Task: estimate the HSE06 result for tetragonal ZnGeP2 (ZGP) (space group P-4m2) (+1% (001) biaxial strain).
Answer: computed lowest direct band-gap energy E_dir 1.100 eV
Experimentally, unstrained ZnGeP2 (chalcopyrite, I-42d) has a smallest direct gap of 2.34 eV (298 K, at Gamma).

Task: estimate the HSE06 result for B8 barium monoxide (-2% (10-10) biaxial strain).
Answer: computed lowest direct band-gap energy E_dir 3.734 eV
Experiment gives unstrained BaO (NaCl type, Fm-3m) a smallest direct gap of 3.98 eV (single crystal, 2 K, direct gap at X point).

Q: What does SCAN+rVV10 give for monoclinic Cs2CN2 (space group C2/m)?
A: The computed lowest direct band-gap energy E_dir is 3.235 eV.

Q: What does HISS give for cubic GaRbH4 (space group F-43m)?
A: The computed lowest direct band-gap energy E_dir is 6.565 eV.

Q: What does HSE06 give for tetragonal MgK2GeSe4 (space group I-42m) (+3.6% (110) biaxial strain)?
A: The computed lowest direct band-gap energy E_dir is 2.950 eV.

Task: estimate the r²SCAN0 result for Ca3BN3 (space group P4/mmm).
Answer: computed lowest direct band-gap energy E_dir 2.289 eV

Task: estimate the r²SCAN result for tetragonal HgCd2MgTe4 (space group I-42m).
Answer: computed lowest direct band-gap energy E_dir 1.193 eV

Q: What does GW (G0W0 from r²SCAN) give for Cd5ZnSe6 (space group P3m1) (on the lattice of Cd5ZnS6)?
A: The computed lowest direct band-gap energy E_dir is 1.849 eV.

Q: What does sX-LDA give for tetragonal MgC2 (magnesium acetylide) (space group P42/mnm) (+1.6% biaxial (110) strain at constant perpendicular cell length)?
A: The computed lowest direct band-gap energy E_dir is 3.625 eV.

Q: What does PBEsol give for rhombohedral LiNaCsAs (space group R3m) (remark: doubtful: the gap is so narrow that the bands may be crossed or inverted)?
A: The computed lowest direct band-gap energy E_dir is 0.071 eV.

Task: estimate the GW (G0W0 from r²SCAN) result for tetragonal Al3P2Sb (space group I-4m2).
Answer: computed lowest direct band-gap energy E_dir 2.005 eV

Q: What does r²SCAN+D3(BJ)-ATM give for tetragonal Zr2SiGeO8 (space group I-4m2)?
A: The computed lowest direct band-gap energy E_dir is 5.451 eV.

Task: estimate the LDA result for monoclinic AsSeCl (space group C2/m) (at a pressure of 1 GPa).
Answer: computed lowest direct band-gap energy E_dir 1.289 eV

Q: What does HSE06+D3 give for trigonal Bi4Sb2Se3 (space group P-3m1) (at the lattice parameters of Bi4As2Se3)?
A: The computed lowest direct band-gap energy E_dir is 0.817 eV.

Q: What does HISS give for tetragonal SnAlAuS4 (space group I-4)?
A: The computed lowest direct band-gap energy E_dir is 2.763 eV and the harmonic average of the effective mass of holes over crystal directions is 1.754 mₑ.

Task: estimate the AM05 result for tetragonal ZnSc2GeN4 (space group I-4).
Answer: computed lowest direct band-gap energy E_dir 2.928 eV

Q: What does HISS give for vacancy-ordered double perovskite cesium hafnium bromide (space group Fm-3m)?
A: The computed lowest direct band-gap energy E_dir is 5.055 eV.

Q: What does evGW@r²SCAN give for GaAlS2Se (space group Cm) (+1.2% uniaxial strain along [010])?
A: The computed lowest direct band-gap energy E_dir is 3.904 eV.

Q: What does evGW0@r²SCAN give for trigonal HfSSe (space group P3m1) (at a pressure of 4 GPa)?
A: The computed lowest direct band-gap energy E_dir is 2.022 eV.

Task: estimate the HSEsol result for hexagonal AlIn2As3 (space group P63mc).
Answer: computed lowest direct band-gap energy E_dir 0.903 eV

Q: What does PBE0 give for trigonal ordered Sn0.25Si0.75 (space group P-3m1) (remark: doubtful)?
A: The computed lowest direct band-gap energy E_dir is 1.242 eV.

Q: What does SCAN0 give for tetragonal AlGa2Sb3 (space group I-4m2) (uniaxial strain ∥ [100]: +2.4%)?
A: The computed lowest direct band-gap energy E_dir is 1.354 eV.

Task: estimate the MVS result for SrBaO4 (space group C2/m).
Answer: computed lowest direct band-gap energy E_dir 2.959 eV

Q: What does HSE03 give for orthorhombic TaSr2NO3 (space group Cmcm) (-3.6% biaxial (010) strain at constant perpendicular cell length)?
A: The computed lowest direct band-gap energy E_dir is 1.685 eV.

Task: estimate the HSE06 result for hexagonal Ca2NI (space group P63/mmc) (at a pressure of 1 GPa).
Answer: computed lowest direct band-gap energy E_dir 3.544 eV

Q: What does PBEsol give for orthorhombic BeMg2STe2 (space group Imm2)?
A: The computed lowest direct band-gap energy E_dir is 1.565 eV.

Q: What does PBEsol give for rhombohedral CdK4As2 (space group R-3m) (at a pressure of 2 GPa)?
A: The computed lowest direct band-gap energy E_dir is 0.963 eV.

Q: What does r²SCAN give for tetragonal AgAlTe2 (silver aluminium telluride) (space group I-42d) (uniaxial strain ∥ [110]: +1.6%)?
A: The computed lowest direct band-gap energy E_dir is 1.668 eV.
Experimentally, unstrained AgAlTe2 (chalcopyrite, I-42d) has a band gap of 2.27 eV (300 K).

Task: estimate the evGW@r²SCAN result for Al4As3Bi (space group P-43m).
Answer: computed lowest direct band-gap energy E_dir 1.277 eV

Task: estimate the evGW0@PBEsol result for ZrO2 (space group P42/nmc) (+1% biaxial strain in the (100) plane).
Answer: computed lowest direct band-gap energy E_dir 6.058 eV
In the lab, ZrO2 (tetragonal, P42/nmc) shows a smallest direct gap of 5.87 eV (film, nanostructure, 5 nm layers in Al2O3 nanolaminate, Al2O3 absorption subtracted, optical transmission and reflection).

Task: estimate the r²SCANh result for cubic HgK2Se (space group Fm-3m).
Answer: computed lowest direct band-gap energy E_dir 2.629 eV

Task: estimate the HSE06 result for stannite-type copper cadmium tin selenide.
Answer: computed lowest direct band-gap energy E_dir 0.707 eV
In experiments on it, the band gap is 0.94 eV (stannite, 300 K, direct, average or recommended value).